Computed values

rubidium chloride (RbCl2) (space group I4/mmm), (100) slab, 6.7 Å film; LDA; computed VBM–CBM gap 1.6 eV